Simulation summary

According to rev-vdW-DF2//r2SCAN+rVV10, the reaction Ru(chd)(CO)3 → Ru(chd)(CO)2* + CO (Ru(chd)(CO)3 = tricarbonyl(1,3-cyclohexadiene)ruthenium) at a full inhibitor layer of acetic acid (bound by AcOH + NH2* → C2H3O2* + NH3; 4.3 per nm²), less one molecule per cell, on amorphous Si3N4 with 4.3×10¹⁴ cm⁻² NH2 and 4.3×10¹⁴ cm⁻² NH (1.16 nm² of surface per supercell) (remark: not checked against measurements; an unconfirmed saddle; its edge-sharing tetrahedra may be unusually reactive; one patch of a glass that a learned potential made; the slab has a lower form) has an apparent barrier (transition state vs. separated reactants) of 1.05 eV, an energy barrier with respect to the adsorbed state of 1.69 eV and a change in transition-state energy due to the inhibitor (inhibited − uninhibited, most favorable site on each) of 0.17 eV. According to optB88-vdW//r2SCAN+rVV10, the reaction RuO4 → RuO3* + O* at a full inhibitor layer of 1-hexyne (bound by BuCCH → C6H9* + ½ H2; 6.1 per nm²) on clean (111) facet of Cu (1.48 nm² of surface per supercell) (remark: not checked against measurements; from a constrained structure, not a true saddle; the inhibitors move aside, over an unknown barrier; the top may be a constrained point on the way into the layer) has an apparent barrier (transition state vs. separated reactants) of 0.32 eV and a change in transition-state energy due to the inhibitor (inhibited − uninhibited, most favorable site on each) of 2.22 eV. According to r2SCAN+rVV10//rev-vdW-DF2, the reaction Ru(acac)2(CO)2* + O* → Ru(CH3C(O)CHC(CH2)O)(acac)(CO)2* + OH* on Ru(0001) (acac: acetylacetonate) (remark: this method puts whole depositions too far uphill) has a reaction energy for separately adsorbed reactants and products of -0.99 eV. According to HSE06-D3(BJ)//r2SCAN+rVV10, the reaction [C11H19O2]* + MoCl5 → Cl* + [C11H19O2]MoCl4* at a full inhibitor layer of 2,2,6,6-tetramethyl-3,5-heptanedione (enol) (bound by Hthd + OH* → C11H19O2* + H2O; 1.4 per nm²), less one molecule per cell, on OH-terminated amorphous SiO2 (4.1 OH nm⁻²) (1.45 nm² of surface per supercell) (remark: not checked against measurements; from a constrained structure, not a true saddle; one patch of a glass that a learned potential made; the slab has a lower form) has an apparent barrier (transition state vs. separated reactants) of 3.05 eV and an energy barrier with respect to the adsorbed state of 4.35 eV. At the r2SCAN+rVV10 level, platinum (111) surface, bare before adsorption, with 30.0 × 10¹⁴ H atoms/cm² adsorbed (periodic surface cell, 0.80 nm² in area) (remark: a rebuilt layer, which a real surface needn't reach; from a provisional projection; r2SCAN+rVV10's magnetism here may be an artefact) shows a mean ICOHP of the intact Pt–Pt back bonds before modification, for surface Pt bonded to 2 H of the added atoms of -1.07 eV and a mean ICOHP of remaining platinum–platinum back bonds after the modification at surface Pt attached to 2 added H of -1.05 eV. At the r2SCAN+rVV10//rev-vdW-DF2 level, the reaction HCO* → CH* + O* on Si-terminated tetragonal MoSi2(112) (remark: the same calculation in rev-vdW-DF2 missed its lab check) shows an Ea from the adsorbed reactant of 0.94 eV. According to r2SCAN+rVV10, layered hexagonal (held flat) Ga0.75Sc0.25N with Y on 2.08% of the cation sites (stress-free, one quasi-random Ga35Sc12YN48 cell) has an effective CN of N of 4.1 and an average length of bonds to N of 2.023 Å. At the r2SCAN + Boltzmann transport level, RuAl(110) (CsCl structure type) covered by a thin melt-quenched TiN overlayer (layer atom density 44 per nm², sample mean (N = 2), simulation cell area 101 Å²) (remark: this method missed its lab check on pure metals; a learned potential made the layer; so thin a layer can crystallize, which makes the result depend on the cell) shows a diffusivity of surface scattering, 1 - p (0 if perfectly specular) of 0.586, a surface-scattering contribution to the resistivity–thickness product per surface, thick-film limit, averaged over current directions of 6.39 μΩ cm nm, a resistivity size-effect coefficient per surface, Δρ × t, thick-film limit, transport along [001] of 2.89 μΩ cm nm and a resistivity size-effect coefficient per surface, Δρ × t, thick-film limit, transport along [1-10] of 9.89 μΩ cm nm. At the r2SCAN+rVV10//rev-vdW-DF2 level, the reaction SiHOC(CH3)(CHC(CH3)(O))* → SiOC(CH3)(CHC(CH3)(O))* + H* on Rh(111) (remark: not checked against measurements; the slab's lower magnetic state isn't used) shows a reaction energy for separately adsorbed reactants and products of -0.14 eV. At the B3LYP-D4/C-PCM level, the transition state in the aqueous cleavage of the Ge-H bond of GeH(GeH3)2-H (a cluster model of germanium) by HF with HCl (3 further explicit waters, etchant at 1 mol/L, its parts already together, direct path with no adduct; at this point: Ge-F forms, Ge-H breaks and 3 H transfers) shows a Ge–H(leaving group) distance of 1.779 Å, a magnitude of the imaginary vibrational frequency of 417 cm^-1, a forming Ge–F bond distance of 2.328 Å and an angle between the forming bond and the leaving-group bond of 173 deg. At the r2SCAN+rVV10 level, a free-standing (001) slab of polar orthorhombic (Pca21) ZrO2 with 2 cation layers (bulk polarization along c, pristine surfaces, named by the polarization of the unrelaxed slab) (remark: not checked against measurements) shows an energy of the parent bulk crystal relative to the bulk monoclinic (P21/c) phase of 34.8 meV per cation. According to r2SCAN on HSE06 geometries, a substitutional Ga dopant complexed with a substitutional In dopant in diamond cubic silicon (charge -1, spin 1/2, about C3v symmetry, nucleus: Si with 4 Si at 2.35 to 2.36 Å, 5.78 Å from the atom with the most spin, mean of 3 alike) (remark: the isotropic part lacks core polarization) has a ²⁹Si isotropic hyperfine coupling constant of -13.5 MHz and an axial component b of the ²⁹Si hyperfine tensor (A∥ = a + 2b) of -1.93 MHz.